Relaxed structures from a DFT study of a P vacancy near the interface of HfO2 on In-terminated InP(001)

They can include metastable forms and reference structures, such as a clean host or a free molecule. Learned potentials proposed many of the starting structures, and made any amorphous part.

A periodic cell (H2Hf40In48O91P39, charge -2, net moment 1 μB), relaxed in r2SCAN:
220
Lattice="11.8136 0 0 0 11.8136 0 -0.8021 0.7051 27.9106" pbc="T T T"
O 1.307 1.67 0.216
In 9.181 5.546 0.154
In 11.668 8.803 0.255
H 9.519 10.479 0.281
In 8.648 0.126 0.66
In 11.581 3.159 0.781
In 2.71 0.132 1.115
In 4.634 8.964 1.102
P 7.218 4.46 1.418
P 9.996 7.5 1.644
P 1.372 4.91 1.685
P 6.768 10.453 1.786
P 4.289 1.914 1.857
P 0.924 10.466 1.963
P 9.973 1.74 2.118
In 5.612 6.366 2.563
In 8.397 9.03 3.15
In 11.577 6.173 3.208
In 2.733 9.14 3.242
In 8.428 3.286 3.342
In 2.703 3.41 3.264
In 5.617 0.242 3.367
In 11.446 0.231 3.474
P 4.292 4.885 4.577
P 6.995 7.507 4.636
P 1.24 1.784 4.719
P 10.022 4.745 4.725
P 1.226 7.655 4.712
P 9.923 10.465 4.728
P 7.055 1.747 4.832
P 4.083 10.649 4.865
In 2.719 6.153 6.131
In 5.618 9.052 6.146
In 8.546 0.201 6.217
In 11.492 3.211 6.162
In 5.543 3.317 6.155
In 8.516 6.2 6.192
In 11.511 9.091 6.179
In 2.625 0.318 6.29
P 1.175 4.707 7.617
P 10.052 1.68 7.675
P 4.124 1.822 7.7
P 7.062 4.689 7.706
P 4.12 7.629 7.697
P 10.04 7.626 7.679
P 7.08 10.522 7.678
P 1.129 10.594 7.703
In 5.599 0.245 9.055
In 8.542 3.157 9.113
In 2.602 3.259 9.142
In 11.514 6.148 9.129
In 5.568 6.146 9.19
In 2.605 9.088 9.151
In 8.572 9.069 9.172
In 11.479 12.024 9.225
P 4.127 10.606 10.548
P 7.078 1.645 10.592
P 1.154 1.77 10.636
P 10.034 4.637 10.572
P 4.017 4.72 10.693
P 1.124 7.621 10.669
P 7.095 7.59 10.658
P 10.067 10.463 10.722
In 5.519 3.118 11.968
In 5.584 9.129 12.021
In 2.669 12.083 12.013
In -0.271 3.292 12.124
In 8.569 6.048 12.1
In 8.522 11.934 12.082
In 2.508 6.172 12.241
In -0.346 8.944 12.32
P 10 1.711 13.434
P 6.984 4.545 13.44
P 4.107 7.744 13.549
P 1.312 10.576 13.511
P 4.152 1.668 13.6
P 7.02 10.516 13.605
P 9.981 7.346 13.744
P 0.941 4.801 13.789
In 11.354 11.893 14.712
In 8.299 2.914 14.843
In 2.812 3.446 14.754
In 5.605 6.146 14.801
In 8.396 8.896 15.004
In 2.954 9.404 15.093
In 5.739 12.126 15.114
O 10.183 10.203 15.172
O 3.979 5.075 15.602
In 11.006 5.999 15.793
O 7.231 1.493 15.928
O 9.489 4.311 15.883
O 7.09 7.173 15.883
O 4.458 10.62 16.045
H 2.101 8.914 16.498
O -0.4 7.931 16.727
O 2.505 3.07 16.806
O -0.178 11.82 16.769
O 0.955 5.636 17.141
Hf 10.719 9.858 17.052
O 8.623 9.037 17.153
Hf 3.132 5.101 17.45
O 5.058 1.151 17.578
O 6.998 3.616 17.685
Hf 8.927 4.077 17.789
O 2.995 7.108 17.841
O 6.816 11.233 17.773
O 9.109 2.035 17.915
O 10.251 5.746 17.907
Hf 7.194 7.388 17.874
O -0.046 2.811 17.965
Hf 4.835 10.853 17.983
Hf 7.103 1.513 18.149
Hf 3.391 2.004 18.248
Hf 0.975 7.534 18.232
O 4.397 3.837 18.348
O 5.468 6.293 18.344
O 5.831 8.795 18.27
O 0.592 9.532 18.337
O 9.753 11.122 18.312
Hf 10.928 1.07 18.402
O 2.93 11.773 18.427
Hf 0.072 4.544 18.813
O 7.842 5.589 18.948
Hf 8.104 10.172 19.028
O 2.047 4.835 19.221
Hf 4.249 7.64 19.424
O 8.509 7.966 19.393
Hf 5.98 4.552 19.457
O 3.97 9.747 19.525
O 9.928 4.14 19.603
O 0.456 11.882 19.619
Hf 1.865 10.415 19.69
O 6.294 2.569 19.83
O -0.219 6.817 19.863
O 2.137 8.153 19.946
O 7.72 12.254 19.883
Hf 9.513 6.312 20.031
O 3.09 2.451 20.163
O 10.399 1.466 20.511
O 4.168 5.599 20.49
O 6.799 9.79 20.613
O 9.49 10.119 20.604
O 4.993 12.079 20.629
O 0.313 4.032 20.789
Hf 2.323 4.27 21.19
O 0.536 9.867 21.326
Hf 10.958 11.444 21.271
Hf 6.753 1.376 21.406
O 4.854 7.971 21.369
Hf 4.974 10.191 21.426
Hf 10.244 3.262 21.478
O 6.491 4.955 21.477
O 2.834 11.056 21.501
O 9.303 5.188 21.73
Hf 1.004 7.761 21.733
Hf 3.373 1.223 21.781
O 8.239 2.701 22.032
Hf 8.198 9.871 22.126
O 1.965 2.634 22.316
Hf 5.009 6.096 22.347
O 1.83 5.946 22.361
O 5.01 2.051 22.527
O 8.206 7.942 22.481
O 6.709 11.392 22.58
O 0.439 12.226 22.625
O 9.666 11.183 22.843
O -0.48 7.687 22.92
O 3.916 4.483 23.037
O 2.29 8.729 22.971
O -0.596 3.33 23.232
Hf 7.857 4.564 23.175
Hf 1.632 10.648 23.289
O 4.646 10.108 23.389
O 2.741 0.714 23.782
O 6.519 6.002 23.841
Hf 0.773 2.013 23.945
O 4.03 6.758 24.136
O 6.564 3.226 24.335
O 9.093 5.899 24.3
O 8.005 9.807 24.251
O -0.067 9.98 24.298
Hf 4.604 2.931 24.438
Hf 2.237 5.63 24.438
Hf 8.031 7.703 24.476
O 8.978 3.394 24.571
Hf 6.216 10.879 24.622
O 2.241 3.514 24.684
O 10.856 0.858 24.762
O 0.186 5.859 24.771
O 5.995 8.365 24.782
Hf 9.86 10.753 24.821
O 5.233 0.89 24.942
Hf -0.119 8.002 24.906
Hf 3.763 8.785 24.853
O 2.433 10.324 25.134
Hf 10.447 4.622 25.167
O 1.954 7.577 25.261
O 7.974 11.995 25.264
O 9.777 8.542 25.357
Hf 7.84 2.103 25.618
Hf 5.5 6.493 25.733
O -0.042 3.163 25.799
O 4.943 4.548 25.926
Hf 3.439 11.969 25.878
O 1.437 1.147 25.981
O 4.806 10.381 25.985
O 3.729 2.305 26.445
O 7.378 6.793 26.362
O 2.193 5.187 26.644
Hf -0.625 1.161 26.663
Hf 1.87 3.22 26.677
O 4.164 7.661 26.668
O 10.606 11.038 26.76
O 9.411 2.006 26.954
O 0.155 8.189 27.039
O 9.881 5.032 27.111
O 6.721 2.175 27.291
In 2.029 7.185 27.503
In 5.143 3.437 27.822
O 3.122 11.445 27.827

A periodic cell (H2Hf40In48O91P39, charge -4, net moment 1 μB), relaxed in r2SCAN:
220
Lattice="11.8136 0 0 0 11.8136 0 -0.8021 0.7051 27.9106" pbc="T T T"
H 9.429 10.543 0.046
O 1.318 1.608 0.222
In 9.14 5.528 0.181
In 11.734 8.77 0.287
In 5.413 9.194 0.36
In 8.708 0.188 0.672
In 11.524 3.098 0.803
In 2.768 0.089 1.169
P 7.074 4.627 1.398
P 9.951 7.546 1.612
P 1.214 4.865 1.714
P 4.233 2.001 1.797
P 6.926 10.721 1.883
P 1.097 10.312 2.041
In 4.391 7.119 2.059
P 9.971 1.717 2.18
In 8.307 3.338 3.248
In 11.455 6.174 3.228
In 8.329 9.031 3.188
In 2.643 3.457 3.283
In 5.533 0.356 3.374
In 11.489 0.141 3.466
In 2.736 8.877 3.502
P 4.206 4.991 4.537
P 6.769 7.48 4.46
P 1.187 1.79 4.706
P 9.886 4.753 4.704
P 9.875 10.478 4.738
P 6.971 1.842 4.834
P 4.032 10.677 4.83
P 0.995 7.608 4.869
In 11.398 3.225 6.114
In 5.414 3.403 6.128
In 8.334 6.266 6.077
In 5.597 9.062 6.081
In 8.47 0.25 6.173
In 2.61 6.114 6.155
In 2.562 0.326 6.273
In 11.356 9.106 6.282
P 9.977 1.712 7.647
P 1.068 4.681 7.636
P 4.05 7.662 7.646
P 7.018 10.553 7.646
P 4.054 1.839 7.685
P 6.979 4.734 7.674
P 9.869 7.602 7.689
P 1.065 10.616 7.706
In 5.54 0.269 9.032
In 8.468 3.2 9.073
In 2.528 3.256 9.143
In 11.412 6.156 9.112
In 2.554 9.099 9.127
In 11.413 0.251 9.201
In 5.486 6.184 9.151
In 8.471 9.099 9.175
P 4.075 10.622 10.535
P 7.026 1.672 10.565
P 9.961 4.644 10.58
P 1.064 7.626 10.634
P 1.09 1.778 10.653
P 3.961 4.737 10.664
P 7.006 7.608 10.655
P 10.009 10.493 10.687
In 5.461 3.135 11.939
In 5.526 9.153 12.021
In 8.471 11.957 12.049
In 2.631 12.1 12.011
In -0.329 3.313 12.134
In 8.513 6.086 12.091
In 2.443 6.172 12.215
In 11.406 8.96 12.275
P 9.953 1.71 13.435
P 6.94 4.55 13.424
P 4.052 7.752 13.539
P 1.28 10.574 13.501
P 4.123 1.682 13.6
P 6.998 10.522 13.593
P 9.955 7.36 13.732
P 0.891 4.818 13.814
In 2.779 3.464 14.747
In 11.333 11.9 14.701
In 8.246 2.917 14.837
In 5.578 6.169 14.773
In 8.381 8.9 14.987
In 2.929 9.418 15.089
In 5.72 12.126 15.092
O 10.17 10.209 15.184
O 3.973 5.082 15.604
In 11.019 5.983 15.769
O 7.22 1.475 15.945
O 9.453 4.285 15.884
O 7.067 7.172 15.881
O 4.452 10.604 16.067
H 2.082 8.889 16.491
O -0.393 7.92 16.749
O 2.524 3.074 16.814
O -0.163 11.811 16.764
Hf 10.731 9.843 17.044
O 1.003 5.636 17.169
O 8.629 9.022 17.152
Hf 3.163 5.103 17.456
O 5.076 1.137 17.605
O 7.021 3.591 17.702
Hf 8.955 4.05 17.788
O 3.03 7.113 17.849
O 6.836 11.212 17.792
O 9.133 2.008 17.925
O 10.287 5.719 17.912
Hf 7.217 7.375 17.862
O -0.019 2.791 17.968
Hf 4.853 10.845 17.992
Hf 7.126 1.488 18.153
Hf 3.408 2.001 18.247
Hf 1.002 7.532 18.229
O 4.428 3.822 18.346
O 5.492 6.276 18.342
O 5.859 8.777 18.29
O 0.619 9.531 18.343
O 9.773 11.103 18.312
Hf 10.954 1.048 18.399
O 2.951 11.765 18.443
Hf 0.111 4.527 18.809
O 7.873 5.576 18.928
Hf 8.13 10.15 19.034
O 2.087 4.807 19.234
Hf 6.018 4.531 19.441
Hf 4.282 7.632 19.427
O 8.543 7.95 19.389
O 4.003 9.738 19.541
O 9.965 4.118 19.601
O 0.487 11.868 19.622
Hf 1.897 10.397 19.697
O 6.323 2.547 19.84
O -0.186 6.81 19.869
O 7.754 12.233 19.893
Hf 9.552 6.294 20.008
O 2.167 8.144 19.955
O 3.132 2.439 20.166
O 10.435 1.449 20.519
O 4.195 5.602 20.484
O 6.841 9.771 20.634
O 9.536 10.112 20.603
O 5.039 12.054 20.643
O 0.348 4.023 20.791
Hf 2.358 4.262 21.201
O 0.579 9.853 21.341
Hf 11.008 11.432 21.278
Hf 6.795 1.364 21.412
O 4.893 7.967 21.377
Hf 5.016 10.176 21.449
Hf 10.286 3.247 21.474
O 6.535 4.94 21.456
O 2.873 11.045 21.507
O 9.346 5.181 21.718
Hf 3.418 1.211 21.777
Hf 1.045 7.743 21.752
O 8.28 2.69 22.027
Hf 8.26 9.862 22.131
O 2.006 2.619 22.311
Hf 5.052 6.08 22.325
O 1.86 5.928 22.377
O 5.056 2.034 22.523
O 8.294 7.939 22.48
O 6.762 11.369 22.595
O 0.491 12.21 22.63
O 9.735 11.157 22.854
O 3.963 4.46 23.012
O -0.412 7.687 22.964
O 2.35 8.723 22.972
O -0.551 3.303 23.217
Hf 7.912 4.564 23.161
Hf 1.687 10.64 23.302
O 4.673 10.147 23.422
O 2.784 0.71 23.774
O 6.579 6.015 23.805
Hf 0.816 2.015 23.945
O 4.076 6.744 24.088
O 6.612 3.228 24.317
O 9.149 5.892 24.29
O 8.09 9.803 24.263
O 0.009 9.97 24.334
Hf 4.646 2.944 24.429
Hf 2.278 5.614 24.475
Hf 8.117 7.702 24.478
O 9.028 3.397 24.551
Hf 6.293 10.848 24.624
O 2.281 3.498 24.686
O 6.062 8.407 24.718
O 10.907 0.841 24.762
O 0.222 5.845 24.804
Hf 3.795 8.738 24.823
Hf 9.937 10.743 24.84
O 5.281 0.863 24.93
Hf -0.038 7.984 24.962
O 2.524 10.318 25.143
Hf 10.473 4.619 25.214
O 8.023 12.001 25.225
O 2.017 7.547 25.271
O 9.848 8.533 25.384
Hf 7.884 2.105 25.599
Hf 5.568 6.489 25.681
O 0.007 3.157 25.799
Hf 3.479 12.02 25.84
O 4.956 4.568 25.86
O 1.488 1.144 25.96
O 4.916 10.39 26.103
O 7.434 6.816 26.328
O 3.789 2.323 26.405
O 2.215 5.143 26.643
O 4.268 7.678 26.562
Hf -0.584 1.161 26.667
Hf 1.911 3.18 26.707
O 10.681 11.032 26.791
O 9.47 2.041 26.926
O 9.865 5.021 27.114
O 0.249 8.159 27.079
O 6.766 2.221 27.249
In 2.041 7.035 27.68
In 5.211 3.505 27.818
O 3.215 11.552 27.79

A periodic cell (H2Hf40In48O91P39, charge -4, net moment 1 μB), relaxed in r2SCAN:
220
Lattice="11.8136 0 0 0 11.8136 0 -0.8021 0.7051 27.9106" pbc="T T T"
O 1.349 1.64 0.198
In 9.157 5.582 0.198
In 11.758 8.837 0.304
In 4.809 9.058 0.439
In 8.51 0.052 0.715
In 11.462 3.058 0.788
In 2.716 0.17 1.206
P 7.147 4.571 1.421
P 1.245 4.796 1.71
P 10.005 7.544 1.652
P 6.746 10.462 1.84
P 4.291 1.97 1.887
P 9.917 1.591 2.142
P 1.13 10.304 2.082
In 4.757 6.403 2.475
In 11.521 6.133 3.239
In 2.986 8.74 3.244
In 8.305 8.943 3.179
In 8.364 3.259 3.27
In 2.604 3.357 3.316
In 5.571 0.244 3.392
In 11.449 11.877 3.462
P 6.805 7.392 4.546
P 1.152 1.695 4.739
P 9.932 4.697 4.721
P 4.15 4.779 4.724
P 7.015 1.75 4.848
P 1.132 7.609 4.781
P 9.858 10.385 4.751
P 4.039 10.584 4.828
In 11.409 3.161 6.148
In 8.376 6.171 6.125
In 5.589 9.003 6.107
In 8.496 0.168 6.197
In 5.46 3.235 6.217
In 2.586 6.091 6.198
In 11.415 9.008 6.222
In 2.571 0.224 6.265
P 9.99 1.638 7.692
P 4.043 1.723 7.738
P 1.068 4.63 7.675
P 6.994 4.65 7.726
P 9.916 7.547 7.694
P 4.063 7.598 7.698
P 1.064 10.536 7.72
P 7.034 10.482 7.679
In 8.486 3.129 9.114
In 11.421 6.104 9.139
In 5.554 11.997 9.066
In 2.546 3.203 9.155
In 5.508 6.123 9.188
In 2.562 9.048 9.151
In 8.507 9.033 9.178
In 11.438 11.991 9.225
P 7.026 1.611 10.602
P 9.97 4.597 10.607
P 4.083 10.56 10.573
P 1.107 1.728 10.67
P 3.963 4.686 10.704
P 1.07 7.579 10.668
P 7.034 7.563 10.682
P 10.021 10.43 10.726
In 5.479 3.096 11.973
In 5.543 9.104 12.047
In 2.644 12.055 12.027
In -0.31 3.269 12.135
In 8.526 6.036 12.112
In 8.485 11.912 12.077
In 2.466 6.151 12.243
In 11.438 8.924 12.309
P 9.966 1.687 13.435
P 6.947 4.527 13.448
P 1.295 10.541 13.523
P 4.119 1.652 13.624
P 4.062 7.726 13.577
P 6.99 10.505 13.617
P 9.96 7.335 13.746
P 0.909 4.777 13.808
In 11.35 11.888 14.698
In 8.287 2.916 14.841
In 2.792 3.442 14.774
In 5.598 6.15 14.804
In 8.396 8.903 14.997
In 2.949 9.407 15.123
In 5.733 12.132 15.128
O 10.178 10.205 15.171
O 3.976 5.067 15.597
In 11.04 6.004 15.774
O 7.245 1.483 15.929
O 9.5 4.306 15.857
O 7.089 7.186 15.874
O 4.47 10.614 16.067
H 2.114 8.969 16.557
O -0.359 7.944 16.708
O 2.521 3.084 16.83
O -0.153 11.818 16.754
Hf 10.738 9.861 17.045
O 1.003 5.653 17.136
O 8.644 9.034 17.148
Hf 3.177 5.124 17.462
O 5.09 1.159 17.568
O 7.038 3.622 17.669
Hf 8.969 4.08 17.768
O 3.035 7.133 17.83
O 6.845 11.238 17.779
O 9.138 2.038 17.901
O -0.04 2.827 17.943
O 10.292 5.748 17.866
Hf 7.226 7.402 17.864
Hf 4.864 10.867 18
Hf 7.137 1.518 18.148
Hf 3.429 2.017 18.25
Hf 1.011 7.551 18.225
O 4.443 3.845 18.337
O 5.495 6.301 18.314
O 5.867 8.804 18.285
O 9.775 11.132 18.295
Hf 10.957 1.075 18.389
O 0.597 9.541 18.351
O 2.96 11.789 18.427
Hf 0.114 4.559 18.797
O 7.883 5.606 18.913
Hf 8.134 10.182 19.038
O 2.088 4.858 19.221
Hf 6.028 4.569 19.44
Hf 4.285 7.654 19.423
O 8.541 7.979 19.39
O 3.997 9.759 19.527
O 9.965 4.167 19.584
O 0.491 11.897 19.602
Hf 1.895 10.425 19.693
O 6.338 2.585 19.819
O -0.192 6.82 19.838
O 2.168 8.164 19.939
O 7.761 12.268 19.878
Hf 9.554 6.323 20.012
O 3.139 2.478 20.153
O 10.437 1.483 20.491
O 4.211 5.641 20.462
O 6.84 9.81 20.623
O 9.529 10.15 20.597
O 5.042 12.087 20.601
O 0.354 4.048 20.769
Hf 2.366 4.306 21.201
O 0.578 9.892 21.323
Hf 11.005 11.469 21.27
Hf 6.801 1.404 21.409
O 6.549 4.986 21.44
O 4.896 8.002 21.362
Hf 5.013 10.212 21.433
Hf 10.288 3.281 21.463
O 2.874 11.088 21.482
O 9.357 5.221 21.713
Hf 3.43 1.251 21.767
Hf 1.062 7.781 21.763
O 8.287 2.73 22.012
Hf 8.248 9.915 22.137
O 2.018 2.659 22.294
Hf 5.058 6.114 22.329
O 1.875 5.964 22.369
O 5.077 2.063 22.505
O 8.287 7.994 22.485
O 6.754 11.423 22.579
O 0.483 12.257 22.612
O 9.729 11.201 22.842
O 2.369 8.777 22.942
O 4.007 4.477 22.974
O -0.396 7.736 22.963
O -0.552 3.34 23.188
Hf 7.923 4.602 23.169
Hf 1.677 10.684 23.288
O 4.687 10.18 23.4
O 2.786 0.743 23.739
O 6.578 6.041 23.799
Hf 0.819 2.065 23.923
O 4.074 6.777 24.094
O 6.64 3.256 24.326
O 9.143 5.947 24.286
O 8.059 9.868 24.262
O -0.005 10.03 24.323
Hf 4.673 2.998 24.427
Hf 2.256 5.698 24.516
Hf 8.106 7.761 24.483
O 9.044 3.454 24.552
Hf 6.262 10.923 24.633
O 10.881 0.898 24.745
O 2.275 3.573 24.657
O 6.06 8.425 24.715
O 0.21 5.918 24.817
Hf 3.809 8.797 24.826
Hf 9.915 10.801 24.837
O 5.264 0.926 24.915
Hf -0.044 8.052 24.983
O 2.501 10.365 25.12
Hf 10.463 4.689 25.237
O 2.014 7.64 25.249
O 8.024 12.077 25.211
O 9.827 8.604 25.364
Hf 7.928 2.162 25.649
Hf 5.58 6.522 25.682
O 0.006 3.232 25.783
Hf 3.459 12.07 25.816
O 1.466 1.22 25.881
O 4.999 4.591 25.874
O 4.851 10.433 26.046
O 7.44 6.851 26.34
O 3.775 2.39 26.395
Hf -0.567 1.207 26.641
O 2.242 5.224 26.634
O 4.287 7.704 26.571
Hf 1.905 3.264 26.671
O 10.663 11.091 26.791
O 9.523 2.147 26.938
O 9.862 5.072 27.129
O 0.203 8.203 27.072
O 6.75 2.202 27.274
In 2.13 7.215 27.74
O 3.117 11.703 27.747
In 5.195 3.501 27.825
H 8.529 11.262 27.831

A periodic cell (H2Hf40In48O91P39, charge -2, net moment 1 μB), relaxed in r2SCAN:
220
Lattice="11.8136 0 0 0 11.8136 0 -0.8021 0.7051 27.9106" pbc="T T T"
O 1.33 1.616 0.217
In 9.077 5.624 0.221
In 11.726 8.875 0.287
In 4.758 9.083 0.281
H 9.701 10.528 0.404
In 8.684 0.137 0.677
In 11.549 3.147 0.789
In 2.7 0.162 1.19
P 7.037 4.629 1.541
P 1.391 4.854 1.674
P 10.061 7.503 1.66
P 6.815 10.42 1.651
P 4.332 1.913 1.877
P 1.229 10.205 2.083
P 10.012 1.698 2.168
In 5.259 6.323 3.132
In 3.187 8.605 3.143
In 8.407 8.993 3.065
In 11.61 6.114 3.222
In 5.663 0.156 3.287
In 2.673 3.328 3.262
In 8.395 3.284 3.318
In 11.536 11.86 3.417
P 1.249 1.664 4.697
P 10.043 4.671 4.714
P 7.06 7.489 4.658
P 1.284 7.572 4.706
P 9.94 10.371 4.694
P 4.145 10.491 4.734
P 7.086 1.657 4.793
P 4.187 4.637 4.805
In 11.503 3.107 6.138
In 11.538 8.992 6.142
In 5.595 3.114 6.245
In 2.649 6.073 6.226
In 8.551 6.106 6.194
In 5.655 9.017 6.163
In 8.588 11.941 6.182
In 2.668 11.967 6.192
P 4.11 1.646 7.707
P 10.066 1.604 7.669
P 1.143 4.588 7.662
P 7.082 4.608 7.708
P 4.141 7.569 7.694
P 10.056 7.555 7.673
P 1.15 10.507 7.669
P 7.128 10.468 7.684
In 2.622 3.149 9.135
In 8.571 3.09 9.117
In 11.51 6.075 9.142
In 2.623 9.024 9.143
In 5.626 11.961 9.081
In 5.585 6.081 9.182
In 8.6 9.002 9.173
In 11.515 11.951 9.199
P 7.091 1.59 10.592
P 1.164 1.694 10.642
P 10.037 4.577 10.59
P 4.136 10.531 10.563
P 4.028 4.649 10.669
P 7.108 7.532 10.655
P 1.137 7.561 10.659
P 10.093 10.41 10.713
In 5.536 3.071 11.964
In 5.599 9.066 12.027
In 2.691 12.027 12.019
In -0.245 3.242 12.12
In 8.578 5.999 12.106
In 8.549 11.888 12.07
In 2.528 6.116 12.224
In -0.321 8.898 12.309
P 10.012 1.677 13.426
P 6.99 4.505 13.443
P 1.326 10.527 13.515
P 4.16 1.637 13.601
P 4.113 7.699 13.555
P 7.034 10.482 13.59
P 9.989 7.321 13.738
P 0.955 4.766 13.778
In 11.376 11.867 14.695
In 8.325 2.888 14.842
In 2.829 3.427 14.752
In 5.626 6.116 14.803
In 8.411 8.878 14.997
In 2.978 9.378 15.098
In 5.768 12.105 15.094
O 10.185 10.195 15.165
O 3.988 5.063 15.601
In 11.012 6.006 15.784
O 7.236 1.486 15.93
O 9.496 4.309 15.873
O 7.101 7.163 15.883
O 4.474 10.62 16.037
H 2.127 8.94 16.525
O -0.396 7.949 16.718
O 2.502 3.082 16.805
O -0.186 11.83 16.757
Hf 10.711 9.87 17.049
O 0.954 5.655 17.127
O 8.62 9.047 17.15
Hf 3.13 5.118 17.441
O 5.063 1.168 17.587
O 6.993 3.633 17.681
Hf 8.922 4.097 17.776
O 2.998 7.124 17.836
O 6.818 11.25 17.779
O 9.105 2.056 17.907
O 10.248 5.768 17.891
Hf 7.191 7.408 17.87
O -0.055 2.835 17.953
Hf 4.836 10.872 17.974
Hf 7.103 1.53 18.153
Hf 3.393 2.022 18.242
Hf 0.978 7.558 18.222
O 4.396 3.861 18.345
O 5.466 6.317 18.344
O 5.827 8.816 18.266
O 0.582 9.553 18.335
O 9.746 11.141 18.309
Hf 10.924 1.09 18.383
O 2.927 11.793 18.411
Hf 0.066 4.566 18.799
O 7.84 5.613 18.934
Hf 8.101 10.189 19.029
O 2.04 4.864 19.21
Hf 4.245 7.669 19.421
O 8.499 7.99 19.395
Hf 5.981 4.577 19.451
O 3.972 9.778 19.525
O 9.919 4.171 19.592
O 0.45 11.91 19.605
Hf 1.861 10.445 19.677
O 6.301 2.598 19.835
O -0.223 6.849 19.854
O 2.136 8.184 19.936
O 7.72 12.28 19.892
Hf 9.512 6.337 20.016
O 3.084 2.487 20.148
O 10.391 1.499 20.495
O 4.157 5.634 20.488
O 6.789 9.83 20.617
O 9.486 10.143 20.604
O 4.998 12.114 20.631
O 0.303 4.07 20.778
Hf 2.308 4.312 21.18
O 0.531 9.903 21.321
Hf 10.946 11.48 21.254
Hf 6.756 1.413 21.414
O 4.848 8.01 21.371
Hf 4.964 10.23 21.427
Hf 10.231 3.294 21.467
O 6.49 4.995 21.473
O 2.825 11.101 21.476
O 9.297 5.231 21.722
Hf 0.993 7.796 21.725
Hf 3.381 1.267 21.76
O 8.239 2.743 22.046
Hf 8.192 9.924 22.128
O 1.963 2.675 22.294
Hf 5.004 6.133 22.334
O 1.821 5.984 22.355
O 5.016 2.096 22.516
O 8.208 8 22.49
O 6.698 11.428 22.601
O 0.421 12.27 22.607
O 9.656 11.238 22.833
O -0.472 7.729 22.928
O 2.303 8.776 22.947
O 3.93 4.515 23.044
O -0.63 3.369 23.218
Hf 7.867 4.618 23.177
Hf 1.617 10.694 23.26
O 4.614 10.195 23.399
O 2.733 0.754 23.728
O 6.517 6.066 23.83
Hf 0.74 2.073 23.901
O 4.019 6.801 24.117
O 6.573 3.272 24.327
O 9.077 5.965 24.303
O 8.013 9.876 24.252
O -0.078 10.037 24.282
Hf 4.624 3.016 24.417
Hf 2.19 5.697 24.454
Hf 8.036 7.774 24.479
O 8.966 3.466 24.617
Hf 6.211 10.899 24.64
O 10.801 0.931 24.741
O 2.142 3.604 24.651
O 5.995 8.473 24.747
O 0.145 5.924 24.814
Hf 3.732 8.821 24.784
Hf 9.863 10.817 24.817
O 5.229 0.931 24.93
Hf -0.13 8.062 24.927
O 2.424 10.378 25.107
O 1.946 7.645 25.25
Hf 10.387 4.717 25.262
O 7.939 12.031 25.317
O 9.766 8.606 25.353
Hf 7.823 2.152 25.647
Hf 5.506 6.546 25.697
Hf 3.393 12.1 25.767
O 1.394 1.257 25.85
O -0.109 3.266 25.873
O 4.983 4.613 25.936
O 4.762 10.435 26.056
O 3.703 2.416 26.357
O 7.358 6.875 26.372
Hf -0.63 1.218 26.637
O 2.215 5.251 26.622
O 4.206 7.752 26.615
Hf 1.838 3.29 26.651
O 10.666 11.088 26.751
O 9.395 2.031 26.977
O 0.124 8.211 27.035
O 9.774 5.082 27.185
O 6.724 2.272 27.323
In 2.036 7.278 27.546
O 3.065 11.72 27.701
In 5.12 3.517 27.836
